Calculated properties

r2SCAN+rVV10 with HSE06 band edges gives the In vacancy in CdInPS (R3m) (Δμ at the growth limit of lowest defect ΔH_f) (remark: further charges may be stable) a formation energy with Fermi level in mid gap of 2.67 eV.

r2SCAN+rVV10 with HSE06 band edges gives S on the Hg site in cinnabar (mercuric sulfide) (Δμ at the growth limit of lowest defect ΔH_f) (remark: further charges may be stable) a formation energy with Fermi level in mid gap of 1.29 eV.